Computed values

Calculations on ScTlS2 (space group R-3m, rhombohedral) with GGA-PBEsol (remark: without LO-TO splitting) yield a highest-frequency Γ mode without LO–TO splitting of 310 cm-1.